Calculated properties

| Formula | Symmetry | Case | Method | Remark | Result | lab value |
|---|---|---|---|---|---|---|
| rhombohedral CSe2 (carbon diselenide) | R-3m | - | SevenNet-0+D3(BJ) (machine-learned potential) | - | volume 31.0 Å³ per atom | - |
| HfSn2PtS8 | P3m1 | +3.6% biaxial strain in the (0001) plane | B1WC | - | onset of strong absorption (10 per μm) 2.247 eV; reflectance at 589 nm 31.44 %; refractive index at 589 nm 3.541; extinction coefficient at 589 nm 0.196; refractive index at 193 nm 2.526; extinction coefficient at 193 nm 1.865 | - |
| tetragonal Y4InS3 | I4/mmm | - | PET-OMat-S (machine-learned potential) | - | shear modulus (Hill average) 41.65 GPa; Young's modulus (Hill average) 104.8 GPa; elastic constant C11 166.5 GPa; elastic constant C12 23.67 GPa; elastic constant C13 22.11 GPa; elastic constant C33 182.6 GPa | - |
| triclinic C3H6N10O3 | P1 | under an applied pressure of 2 GPa | HSE06+D3(BJ) | - | calculated band gap 2.16 eV | - |
| Ag12In3Sn | P4/mmm | - | r2SCAN+rVV10 | - | energy of formation -0.04 eV per atom | - |
| Au6InSn | Cmmm | - | PET-OMat-S (machine-learned potential) | - | energy of formation -0.11 eV per atom | - |
| triclinic Co2PdPtNi5 | P-1 | 0% unlike-species pairs, P-1 ordering | EAM (force field) | - | energy relative to the Cm order -3.321 meV/atom | - |
| Cu2ZnGeTe4 | Aem2 | - | SCAN+rVV10 | doubtful: it includes the strain energy of another functional's geometry | energy relative to the I-4 order 47.10 meV/atom | - |
| trigonal Sr3Ag2Zn2P4 | P-3m1 | biaxially strained by +2.4% in the (10-10) plane | r²SCAN | - | volume 23.1 Å³ per atom | - |
| trigonal ZrSn2PtS8 | P3m1 | - | r2SCAN+rVV10 | - | energy of formation -0.88 eV per atom | - |
| rhombohedral VSe2 (vanadium diselenide) | R3m | under an applied pressure of 0.5 GPa | HSE06+D3(BJ) | - | calculated band gap 0.57 eV | - |
| tetragonal Ni5Pd | P4/mmm | - | BLYP | - | density of states within about 0.2 eV of the Fermi level 1.764 states/eV per atom; spin polarisation near the Fermi level -81.12 %; largest spin moment on one atom 0.681 μB | - |
| YbPtAs | P-62m | at 6 GPa | r²SCAN | - | volume 17.8 Å³ per atom | - |
| trigonal Hg4S2SeTe | P3m1 | - | r²SCAN | - | volume 29.3 Å³ per atom | - |
| tetragonal HfPdCu | I4mm | - | GGA-PBEsol | without LO-TO splitting | top optical phonon 197 cm⁻¹ | - |
| rhombohedral CsKInBi | R3m | under an applied pressure of 1 GPa | GGA-PBEsol | - | hole mass (harmonic mean over directions) 0.636 m_e | - |
| monoclinic RuPN | P2_1/c | - | GGA-PBEsol | - | density of states within about 0.4 eV of the Fermi level 0.300 states/eV per atom; energy relative to the Pmn21 order 102.8 meV/atom | - |
| Ga2B2N3As | P3m1 | at 4 GPa | HSE | - | calculated band gap 0.00 eV | - |
| hexagonal Al2AgAuO4 | P-6m2 | - | r2SCAN+D4 | - | volume 11.0 Å³ per atom | - |
| monoclinic LuC2 (lutetium dicarbide) | C2/m | - | GGA-PBEsol | - | density 9.230 g/cm³; mean distance to the nearest neighbour 1.659 Å; lattice constant a 4.956 Å; lattice constant b 4.876 Å; lattice constant c 5.994 Å; β of the conventional cell 98.68 ° | LuC2 (I4/mmm): density = 8.728 g/cm³ (X-ray) |
| orthorhombic Ba2Lu2O5 | Ima2 | - | MACE-MPA-0 (machine-learned potential) | without LO-TO splitting | top optical phonon 636 cm⁻¹ | - |
| trigonal V3S2Se4 | P3m1 | using the Mo3S2Se4 cell parameters | r2SCAN+D3(BJ) | - | mean distance to the nearest neighbour 2.441 Å; mean distance from the V site to its 6 nearest neighbours 2.441 Å | - |
| orthorhombic Nb2WHfO8 | Cmmm | - | SevenNet-0 (machine-learned potential) | doubtful: it relaxed to a cell whose proportions differ from the given one's by over 8%; without LO-TO splitting | top optical phonon 625 cm⁻¹ | - |
| trigonal CrVZrN3 | P3m1 | biaxially strained by -0.75% in the (0001) plane | OFR2 | doubtful | density of states within about 0.2 eV of the Fermi level 0.560 states/eV per atom; spin polarisation near the Fermi level -31.66 %; largest spin moment on one atom 2.423 μB | - |
| orthorhombic PdAgCuSe4 | Imma | - | GGA-PBEsol | doubtful: two programs disagree under PBEsol | energy of formation -0.12 eV per atom | - |
| cubic VPt7 | Fm-3m | under an applied pressure of 2 GPa | PBEsol+DMFT | - | largest lasting moment of a d shell in the paramagnet 1.314 μB; largest instantaneous moment of a d shell 2.236 μB; mass enhancement of the quasiparticles 1.426 | - |
| Sr2BiSbO6 | R-3 | at 12 GPa | HSE | - | calculated band gap 3.55 eV | - |
| InAsF6 | R-3 | - | HSE06+BSE | - | binding energy of the lowest direct exciton 1.487 eV; energy of the lowest bright exciton 3.893 eV; refractive index at 589 nm with excitons 1.793 | - |
| InScZnO4 | R3m | +1% biaxial strain in the (0001) plane | r²SCAN | - | volume 12.8 Å³ per atom | - |
| orthorhombic MgCdZn2Te4 | Amm2 | - | HSE | - | volume 31.7 Å³ per atom | - |
| cubic Fe5Al3 | Im-3m | biaxially strained by +2% in the (001) plane | DFT-LDA | - | energy relative to the unstrained cell 8.929 meV/atom; mean in-plane stress, positive in tension 6.410 GPa | - |
| tetragonal Ti2CoCu | P4/mmm | - | MACE-MPA-0 (machine-learned potential) | - | bulk modulus 132 GPa | - |